DFT results

| Formula | Space group | Theory | Remark | Result |
|---|---|---|---|---|
| Cu2InRuO6 | P-1 | r2SCAN | - | hydrostatic pressure coefficient of the energy gap -9.7 meV/GPa; calculated hydrostatic deformation potential of the gap (dE_g/dlnV) 1.03 eV; calculated volume deformation potential of the minimum direct band gap -0.05 eV; volume dependence of the magnetic moment, ∂ln m/∂ln V 0.29; bulk modulus of elasticity 106 GPa |
| ScAgS2 | #160 | r2SCAN | - | hydrostatic pressure coefficient of the energy gap -40.6 meV/GPa; calculated hydrostatic deformation potential of the gap (dE_g/dlnV) 2.93 eV; calculated volume deformation potential of the minimum direct band gap 1.78 eV; bulk modulus of elasticity 72.2 GPa |
| Ca3IrO6 | R-3 | r2SCAN | - | hydrostatic pressure coefficient of the energy gap -2.6 meV/GPa; calculated hydrostatic deformation potential of the gap (dE_g/dlnV) 0.30 eV; calculated volume deformation potential of the minimum direct band gap 0.33 eV; volume dependence of the magnetic moment, ∂ln m/∂ln V 0.09; bulk modulus of elasticity 115 GPa |
| GaBiSrO4 | #63 | r2SCAN | - | hydrostatic pressure coefficient of the energy gap -8.2 meV/GPa; calculated hydrostatic deformation potential of the gap (dE_g/dlnV) 0.62 eV; calculated volume deformation potential of the minimum direct band gap 0.95 eV; bulk modulus of elasticity 76.1 GPa |
| TbNiSO7H3 | #62 | r2SCAN+U | 4f levels left out; 4f moments left out | hydrostatic pressure coefficient of the energy gap -26.3 meV/GPa; calculated hydrostatic deformation potential of the gap (dE_g/dlnV) 2.17 eV; calculated volume deformation potential of the minimum direct band gap 2.12 eV; volume dependence of the magnetic moment, ∂ln m/∂ln V 0.01; bulk modulus of elasticity 82.6 GPa |
| Ag2BaSe2 | #164 | r2SCAN+rVV10 | - | hydrostatic pressure coefficient of the energy gap 28.6 meV/GPa; calculated hydrostatic deformation potential of the gap (dE_g/dlnV) -1.50 eV; calculated volume deformation potential of the minimum direct band gap -1.50 eV; bulk modulus of elasticity 52.6 GPa |
| CaMoO3 | P21/c | r2SCAN+U | - | hydrostatic pressure coefficient of the energy gap -1.3 meV/GPa; calculated hydrostatic deformation potential of the gap (dE_g/dlnV) 0.23 eV; calculated volume deformation potential of the minimum direct band gap 0.39 eV; volume dependence of the magnetic moment, ∂ln m/∂ln V 0.37; bulk modulus of elasticity 179 GPa |
| SrLa2WO7 | P21/c | r2SCAN | - | hydrostatic pressure coefficient of the energy gap -18.6 meV/GPa; calculated hydrostatic deformation potential of the gap (dE_g/dlnV) 1.95 eV; calculated volume deformation potential of the minimum direct band gap 1.63 eV; bulk modulus of elasticity 105 GPa |
| CaSr2Sb2 | #164 | r2SCAN+rVV10 | - | hydrostatic pressure coefficient of the energy gap -74.1 meV/GPa; calculated hydrostatic deformation potential of the gap (dE_g/dlnV) 2.52 eV; calculated volume deformation potential of the minimum direct band gap -1.41 eV; bulk modulus of elasticity 34.1 GPa |
| LaSbS2Br2 | P21/c | r2SCAN+rVV10 | - | hydrostatic pressure coefficient of the energy gap -21.7 meV/GPa; calculated hydrostatic deformation potential of the gap (dE_g/dlnV) 0.52 eV; calculated volume deformation potential of the minimum direct band gap 1.03 eV; bulk modulus of elasticity 23.9 GPa |
| Ba2Mg2As2O | P63/mmc | r2SCAN+rVV10 | - | hydrostatic pressure coefficient of the energy gap -30.2 meV/GPa; calculated hydrostatic deformation potential of the gap (dE_g/dlnV) 1.63 eV; calculated volume deformation potential of the minimum direct band gap 1.37 eV; bulk modulus of elasticity 54.1 GPa |
| MgCuP2O7 | #5 | r2SCAN | - | hydrostatic pressure coefficient of the energy gap -7.1 meV/GPa; calculated hydrostatic deformation potential of the gap (dE_g/dlnV) 0.81 eV; calculated volume deformation potential of the minimum direct band gap 0.81 eV; volume dependence of the magnetic moment, ∂ln m/∂ln V 0.02; bulk modulus of elasticity 114 GPa |
| Zr(HPO3)2 | P-3m1 | r2SCAN+rVV10 | - | hydrostatic pressure coefficient of the energy gap -24.0 meV/GPa; calculated hydrostatic deformation potential of the gap (dE_g/dlnV) 0.57 eV; calculated volume deformation potential of the minimum direct band gap 0.57 eV; bulk modulus of elasticity 23.8 GPa |
| Mn2ZnF6 | #136 | r2SCAN+U | - | hydrostatic pressure coefficient of the energy gap -13.9 meV/GPa; calculated hydrostatic deformation potential of the gap (dE_g/dlnV) 1.40 eV; calculated volume deformation potential of the minimum direct band gap 1.23 eV; volume dependence of the magnetic moment, ∂ln m/∂ln V 0.06; bulk modulus of elasticity 101 GPa |
| Sn5BaTe6 | #12 | r2SCAN+rVV10 | - | hydrostatic pressure coefficient of the energy gap -63.6 meV/GPa; calculated hydrostatic deformation potential of the gap (dE_g/dlnV) 2.60 eV; calculated volume deformation potential of the minimum direct band gap 2.60 eV; bulk modulus of elasticity 40.9 GPa |
| ordered K1.5Na0.5FeO4 | #164 | r2SCAN+U | - | hydrostatic pressure coefficient of the energy gap 9.4 meV/GPa; calculated hydrostatic deformation potential of the gap (dE_g/dlnV) -0.33 eV; calculated volume deformation potential of the minimum direct band gap -0.36 eV; volume dependence of the magnetic moment, ∂ln m/∂ln V 0.07; bulk modulus of elasticity 35.0 GPa |
| MoAlF6 | #225 | r2SCAN+U | - | hydrostatic pressure coefficient of the energy gap 34.3 meV/GPa; calculated hydrostatic deformation potential of the gap (dE_g/dlnV) -4.04 eV; calculated volume deformation potential of the minimum direct band gap -4.04 eV; volume dependence of the magnetic moment, ∂ln m/∂ln V 0.04; bulk modulus of elasticity 118 GPa |
| MgGeSe2 | #164 | r2SCAN | - | hydrostatic pressure coefficient of the energy gap 4.0 meV/GPa; calculated hydrostatic deformation potential of the gap (dE_g/dlnV) -0.25 eV; calculated volume deformation potential of the minimum direct band gap -0.25 eV; bulk modulus of elasticity 63.4 GPa |
| NaInW2O8 | P2/c | r2SCAN | - | hydrostatic pressure coefficient of the energy gap 17.4 meV/GPa; calculated hydrostatic deformation potential of the gap (dE_g/dlnV) -1.60 eV; calculated volume deformation potential of the minimum direct band gap -1.64 eV; bulk modulus of elasticity 92.1 GPa |
| ZrFe2O5 | #63 | r2SCAN+U | - | hydrostatic pressure coefficient of the energy gap 7.3 meV/GPa; calculated hydrostatic deformation potential of the gap (dE_g/dlnV) -1.22 eV; calculated volume deformation potential of the minimum direct band gap -0.45 eV; volume dependence of the magnetic moment, ∂ln m/∂ln V 0.11; bulk modulus of elasticity 169 GPa |
| Zn3Ba2F10 | #12 | r2SCAN | - | hydrostatic pressure coefficient of the energy gap 49.6 meV/GPa; calculated hydrostatic deformation potential of the gap (dE_g/dlnV) -3.74 eV; calculated volume deformation potential of the minimum direct band gap -3.77 eV; bulk modulus of elasticity 75.5 GPa |
| Ba2GeTe2S2 | P21/m | r2SCAN+rVV10 | - | hydrostatic pressure coefficient of the energy gap -108 meV/GPa; calculated hydrostatic deformation potential of the gap (dE_g/dlnV) 3.43 eV; calculated volume deformation potential of the minimum direct band gap 1.47 eV; bulk modulus of elasticity 31.7 GPa |
| Sr4As3 | Pbam | r2SCAN+rVV10 | - | hydrostatic pressure coefficient of the energy gap -45.3 meV/GPa; calculated hydrostatic deformation potential of the gap (dE_g/dlnV) 1.73 eV; calculated volume deformation potential of the minimum direct band gap 1.26 eV; bulk modulus of elasticity 38.2 GPa |
| Li2HPO3·H2O | P21/c | r2SCAN+rVV10 | - | hydrostatic pressure coefficient of the energy gap 175 meV/GPa; calculated hydrostatic deformation potential of the gap (dE_g/dlnV) -5.18 eV; calculated volume deformation potential of the minimum direct band gap -5.18 eV; bulk modulus of elasticity 29.6 GPa |